First-principles data

Task: estimate the GGA-PBEsol result for diffusion of P along the (20-21)[1-210] symmetric tilt GB in hcp Ru (remark: the same calculation in r2SCAN missed its lab check).
Answer: E<sub>m</sub>(P_Ru–V_Ru) along [1-210] 1.37 eV, E<sub>m</sub>(P_Ru–V_Ru) along [10-1-4] 3.03 eV, E<sub>m</sub>(P_i) along [1-210], interstitial or interstitialcy 1.26 eV and E<sub>m</sub>(P_i) along [10-1-4], interstitial or interstitialcy 3.83 eV